| Crystal | Space group | System | Functional | Mean outward relaxation of the nearest neighbours around the defect [Å] | Maximum host-atom displacement [Å] |
|---|---|---|---|---|---|
| Sc8InGaAl2N12 | No. 2 | V_N⁰ (site 1 of 6), 24-atom host supercell | DFT (r2SCAN) | 0.046 | 0.278 |
| A-type Y2O3 | P-3m1 | neutral O vacancy (4-fold site), under +1% of biaxial strain in the (0001) plane, 30-atom cell | DFT (PBE) | 0.003 | 0.061 |
| TaSi2C3 | P3m1 | neutral Ta vacancy (site 1 of 2), 48-atom cell | DFT (r2SCAN) | 0.089 | 0.219 |
| BaHgO$_2$ | R$\bar{3}$m | V$_{O}$ (q = 0), 28-atom cell | DFT (PBEsol) | -0.228 | 0.228 |
| W$_3$MoS$_4$Te$_4$ | Pm | V$_{S}$ (q = 0) (site 4 of 4), 24-atom cell | r2SCAN+D3(BJ) | 0.125 | 0.188 |
| ordered Ge$_{0.25}$Si$_{0.75}$ | P3m1 | V$_{Si}$ (q = 0) (next to 3 Ge and 1 Si), 36-atom cell | DFT (r2SCAN) | -0.126 | 0.171 |
| LiScS$_2$ | P3m1 | Sc$_{Li}$ (q = 0) (4-fold site), 36-atom cell | PBE+D3(BJ) | 0.063 | 0.390 |
| SnSi$_3$C$_2$Ge$_2$ | P3m1 | Si$_{Ge}$ (q = 0) (3-fold site), 32-atom cell | DFT (PBE) | -0.028 | 0.036 |
| spinel Sn$_3$N$_4$ | - | V$_{Sn}$ (q = 0) (6-fold site), 28-atom cell | DFT (PBEsol) | 0.151 | 0.156 |
| Ti$_2$VCN$_2$ | P3m1 | v$_{N}$ (q = 0) (next to 6 Ti), 24-atom cell | DFT (PBEsol) | 0.053 | 0.059 |
| LiBiTi$_2$O$_6$ | Pm | V$_{O}$ (q = 0) (next to 2 Li and 2 Ti), 30-atom cell | DFT (PBE) | 0.106 | 0.291 |
| MgCdZn$_2$Te$_4$ | P$\bar{4}$m2 | Cd$_{Te}$ (q = 0) (next to 2 Cd and 2 Zn), 32-atom cell | DFT (PBE) | 0.038 | 0.091 |